Computed values

SCAN0 gives AsIn₂S₆SbSe₂ [No. 1] (remark: doubtful: it includes the strain energy of another functional's geometry) a formation energy referenced to the P1 phases of InAsS₃Se and InSbS₃Se of 1.725 meV/atom.